Formula & Space group & Case & Theory & Remark & Result & measured \\
\hline
Ga3Al5As8 & Pmm2 & Zn substituting for Ga (site 2 of 2), 1 in 6 & r²SCAN & - & lattice constant a 3.986 Å; b 8.041 Å; lattice parameter c 11.39 Å; ⟨d$_{NN}$⟩ (dopant site, 4-fold coordination) 2.449 Å; volume change per atom -0.104 % & - \\
Ga$_3$In$_3$SeTe$_5$ & No. 8 & neutral gallium monovacancy (site 3 of 3), supercell of 36 atoms & HSE06+D3(BJ) & - & calculated largest eigenvalue gap in the neighborhood of the Fermi level 0.282 eV; calculated highest occupied to lowest unoccupied eigenvalue gap 0.000 eV & - \\
Sn$_2$Ga$_2$Y$_3$ & No. 12 & - & r²SCAN+D3(BJ) & - & density of states N(E) averaged over approximately E$_F$ ± 0.4 eV 0.544 states/eV per atom & - \\
InAlAu$_2$Ti$_2$ & No. 38 & - & GGA-PBEsol & - & mean atomic volume 17.0 Å³/atom & - \\
FeLa$_2$NaO$_6$ & No. 148 & manganese replacing iron, substitution level 1/4 & PBEsol+DMFT & - & long-time d-shell moment in the paramagnet (maximum over sites) 2.853 μ_B; largest unscreened (instantaneous) d-shell local moment 3.121 μ_B & - \\
Zn6SSe2Te3 & P3m1 & - & MACE-MPA-0 (machine-learned potential) & - & formation energy from the elements -0.58 eV per atom & - \\
AgScRb$_2$F$_6$ & No. 148 & neutral rubidium monovacancy, supercell of 40 atoms & GGA-PBEsol & - & total magnetic moment per cell 1 μ_B; maximum local spin moment 0.183 μ_B & - \\
Y3ZnN & Cmcm & (100) surface, 5.3 Å film & HSE & - & density of states N(E) averaged over approximately E$_F$ ± 0.4 eV 0.695 states/eV per atom & - \\
In$_2$Co(101) & No. 140 & film thickness 4.2 Å & PBEsol+DMFT & - & long-time d-shell moment in the paramagnet (maximum over sites) 0.295 μ_B; largest unscreened (instantaneous) d-shell local moment 1.457 μ_B & - \\
PuSe & Pm-3m & neutral Se vacancy, 32-atom cell & GGA-PBEsol & - & density of states N(E) averaged over approximately E$_F$ ± 0.4 eV 2.369 states/eV per atom; spin polarization ratio near the Fermi energy 92.07 %; total magnetic moment per cell 96.82 μ_B; maximum local spin moment 5.313 μ_B & - \\
W$_2$S$_3$Te & No. 12 & freestanding sheet, number of layers: 3 & rVV10 & doubtful & electron band mass 0.58 m_e & - \\
Mo$_2$VTiN$_4$(11$\bar{2}$0) & No. 187 & film thickness 5.6 Å & r²SCAN & - & vacuum work function 3.68 eV & - \\
Pt$_2$Se$_3$Te & No. 156 & - & HSE06+D3(BJ) & - & density of states N(E) averaged over approximately E$_F$ ± 0.4 eV 0.221 states/eV per atom & - \\
Al$_2$Ag$_2$La & No. 67 & lithium replacing silver (4-fold site), substitution level 1/12 & PET-OMAD-S (machine-learned potential) & doubtful: it relaxed to a cell whose proportions differ from the given one's by over 8% & substitution energy E$_{sub}$ 0.36 eV & - \\
L12 titanium trialuminide & - & bismuth replacing titanium, substitution level 1/8 & r²SCAN & - & density of states N(E) averaged over approximately E$_F$ ± 0.4 eV 0.533 states/eV per atom & - \\
AlGaInAs$_3$ & No. 156 & - & PET-MAD-S 1.6 (machine-learned potential) & - & formation energy from the elements -0.45 eV per atom & - \\
chalcopyrite copper gallium diselenide & - & arsenic replacing gallium, substitution level 1/8 & GGA-PBEsol & - & calculated largest eigenvalue gap in the neighborhood of the Fermi level 0.275 eV; calculated highest occupied to lowest unoccupied eigenvalue gap 0.275 eV & undoped CuGaSe2 (chalcopyrite, I-42d): band gap 1.7 eV (298 K) \\
WMoTa$_{14}$ & No. 65 & - & SevenNet-l3i5 (machine-learned potential) & - & formation energy from the elements -0.03 eV per atom & - \\
MgZnSe2 & Pmc21 & (010) surface, 14.2 Å film & HSEsol & - & CBM depth below vacuum 3.54 eV & - \\
inverse Heusler SnRuMn$_2$ & - & - & GGA-PBEsol & doubtful & density of states N(E) averaged over approximately E$_F$ ± 0.4 eV 0.732 states/eV per atom; spin polarization ratio near the Fermi energy 56.56 %; maximum local spin moment 3.177 μ_B & - \\
La2Ni2GeSi & P4mm & neutral Ge-on-Si antisite, 24-atom cell & MVS & - & density of states N(E) averaged over approximately E$_F$ ± 0.4 eV 0.775 states/eV per atom & - \\
InSb3STe5 & Cm & sheet, 3 layers & r²SCAN+D3(BJ) & - & calculated smallest valence-to-conduction band gap at the same k-point 0.460 eV & - \\
AgY$_4$ & No. 139 & - & GGA-PBEsol & - & mean atomic volume 27.8 Å³/atom & - \\
PdPt$_6$V & No. 123 & neutral platinum monovacancy (next to 2 Pd, 8 Pt and 2 V), 32-atom host supercell, chemical potentials taken from the elemental phases & GGA-PBEsol & - & defect formation enthalpy ΔH$_f$ 1.64 eV & - \\
Hf2N2Se & P63/mmc & - & r²SCAN & - & calculated smallest valence-to-conduction band gap at the same k-point 2.200 eV & - \\
WNiP$_2$ & No. 194 & - & GGA-PBEsol & - & mean atomic volume 13.2 Å³/atom & - \\
ZrHfN$_2$ & No. 187 & tungsten replacing zirconium, substitution level 1/9 & GGA-PBEsol & - & density of states N(E) averaged over approximately E$_F$ ± 0.4 eV 0.267 states/eV per atom & - \\
MnScCsBr$_6$ & No. 149 & - & GGA-PBEsol & - & mean atomic volume 36.3 Å³/atom & - \\
Ni8Sn2Sb & Immm & (001) surface, 16.4 Å film & N12 & - & calculated E$_{gap}$ 0.00 eV & - \\
Ga$_4$InAu$_3$Ca$_2$ & No. 115 & neutral antisite calcium on the gold sublattice (5-fold site), 30-atom host supercell, chemical potentials taken from the elemental phases & r²SCAN+D3(BJ)-ATM & - & defect formation enthalpy ΔH$_f$ 2.20 eV & - \\
Ti$_6$O & No. 163 & - & SOGGA & - & density of states N(E) averaged over approximately E$_F$ ± 0.4 eV 0.851 states/eV per atom & - \\
AlGa$_4$BAs$_4$Sb$_2$ & No. 8 & - & optB88-vdW & doubtful: it includes the strain energy of another functional's geometry & formation energy from the elements -0.17 eV per atom & - \\